{"compound": "NiCoB2", "space_group": "Amm2, orthorhombic", "system": "4 GPa", "method": "DFT-PBEsol", "total EPC strength λ": 0.342, "average distance an electron travels between collisions at room temperature [nm]": 6.241}